With r2SCAN, we obtain for B substitutionals on Si sites at the (101) TB in C54 TiSi2 (2.49 solute atoms per nm², with a the shortest axis and c the longest) a d_min(B-Si) of 2.30 Å, a d_min(B-Ti) of 2.38 Å, a B solute Bader net charge of -1.00 e and an additional expansion perpendicular to the boundary plane vs. the clean boundary of -0.13 Å.